With LDA on r2SCAN+rVV10 geometries, we obtain for a vacancy of O at the 180° domain wall on (100) in polar orthorhombic (Pca21) Hf0.5Zr0.5O2 (with the tetragonal pattern kept and the polar layers in register, cations ordered in planes that alternate along c, charge +2, defect at (0.25, 0.75, 0.25) of the non-polar parent's cell, 3-fold O site, one defect per 51 Å² of wall, wall moving with oxygen staying in its cation tetrahedron) (remark: not checked against measurements; the defect changes its form as the wall passes; a layer can be half reversed, so the wall's places are only nominal; the periodic cell distorts the wall's potential step; the wall slides freely from some places; the fixed cell favours places midway through a step; depends on the cell's width; a well on the path isn't counted; uncorrected for its images' field, which can attract the wall) a highest overall climb for the wall to pass the defect (easier direction) of 1.067 eV and a highest overall climb for the wall to pass the defect (harder direction) of 1.143 eV.
With LDA on r2SCAN+rVV10 geometries, we obtain for Sc in place of Ga paired with a vacancy of N at the 180° domain wall on (10-10) in wurtzite GaN (the zigzag inversion boundary IDB*, charge +1, defect at (0.333, 0.667, 0) and (-0.333, 0.333, 0) of the non-polar parent's cell, one defect per 99 Å² of wall, wall moving held flat) (remark: not checked against measurements; uncorrected for its images' field, which can attract the wall) a highest overall climb for the wall to pass the defect (easier direction) of 3.868 eV and a highest overall climb for the wall to pass the defect (harder direction) of 3.880 eV.
With LDA on r2SCAN+rVV10 geometries, we obtain for (B_Al, O_N) defect pair at the 180° domain wall parallel to (10-10) in hexagonal wurtzite AlN (IDB* zigzag boundary, defect charge q = +1, at (0.333, 0.667, 0) and (-0.333, 0.333, 0) in units of the non-polar parent's lattice vectors, sheet density of one defect per 93 Å², wall translated with a flat profile) (remark: not checked against measurements; uncorrected for its images' field, which can attract the wall) a highest overall climb for the wall to pass the defect (easier direction) of 3.515 eV and a highest overall climb for the wall to pass the defect (harder direction) of 3.634 eV.
With HSE06 on r2SCAN+rVV10 geometries, we obtain for a vacancy of Al paired with O in place of N at the 180° domain wall on (11-20) in wurtzite AlN (the armchair inversion boundary, charge -2, defect at (0.333, 0.667, 0) and (-0.333, 0.333, 0) of the non-polar parent's cell, one defect per 107 Å² of wall, wall moving held flat) (remark: not checked against measurements; uncorrected for its images' field, which can attract the wall) a highest overall climb for the wall to pass the defect (easier direction) of 2.423 eV and a highest overall climb for the wall to pass the defect (harder direction) of 2.500 eV.
With r2SCAN on r2SCAN+rVV10 geometries, we obtain for substitutional La on the Hf site with a paired O vacancy at the 180° domain boundary on the (100) plane in polar Pca2₁ Hf₀.₅Zr₀.₅O₂ (with the tetragonal pattern reversed and the polar layers in register, cations ordered in planes that alternate along c, charge +1, defect at (0, 0, 0) and (0.25, -0.25, 0.25) of the non-polar parent's cell, 3-fold O site, one defect per 51 Å² of wall, wall moving with oxygen crossing the cation plane) (remark: not checked against measurements; the defect changes its form as the wall passes; a layer can be half reversed, so the wall's places are only nominal; the defect's form is only metastable; the wall slides freely from some places; a well on the path isn't counted; uncorrected for its images' field, which can attract the wall) a highest overall climb for the wall to pass the defect (easier direction) of 1.644 eV and a highest overall climb for the wall to pass the defect (harder direction) of 1.671 eV.
Calculations on La in place of Hf paired with a vacancy of O at the head-to-tail 90° domain wall on (011) in polar orthorhombic (Pca21) HfO2 (a twin that exchanges b and c, by the operation (a,c,b), charge +1, defect at (0, 0, 0) and (0.25, -0.25, -0.25) of the non-polar parent's cell, 3-fold O site, one defect per 74 Å² of wall, wall moving with oxygen staying in its cation tetrahedron) with LDA on r2SCAN+rVV10 geometries (remark: not checked against measurements; the periodic cell distorts the wall's potential step; the wall slides freely from some places; only estimated from the clean wall's barrier; uncorrected for its images' field, which can attract the wall) yield a highest overall climb for the wall to pass the defect (easier direction) of 0.784 eV and a highest overall climb for the wall to pass the defect (harder direction) of 0.786 eV.
Calculations on substitutional Al on the Hf site with a paired O vacancy at the 180° domain boundary on the (010) plane in polar Pca2₁ Hf₀.₅Zr₀.₅O₂ (tetragonal pattern preserved, polar layers aligned, layered cation ordering along c, charge state +1, defect at (0, 0, 0) and (-0.25, -0.25, -0.25) in the nonpolar parent cell, 3-fold coordinated O site, one defect per 53 Å² of wall area, wall motion with O remaining inside its cation tetrahedron) with PBEsol on r2SCAN+rVV10 geometries (remark: not checked against measurements; the defect partly reverses its neighbours; the wall slides freely from some places; only estimated from the clean wall's barrier; uncorrected for its images' field, which can attract the wall) yield a highest overall climb for the wall to pass the defect (easier direction) of 0.970 eV and a highest overall climb for the wall to pass the defect (harder direction) of 1.608 eV.
Calculations on Sc in place of Al paired with Sc in place of Al at the 180° domain wall on (10-10) in wurtzite AlN (the zigzag inversion boundary IDB*, charge 0, defect at (0.333, 0.667, 0) and (-0.667, -0.333, 0) of the non-polar parent's cell, one defect per 185 Å² of wall, wall moving held flat) with r2SCAN+rVV10 (remark: not checked against measurements) yield a highest overall climb for the wall to pass the defect (easier direction) of 6.108 eV, a highest overall climb for the wall to pass the defect (harder direction) of 6.110 eV and a barrier for the same area of wall without the defect of 6.034 eV.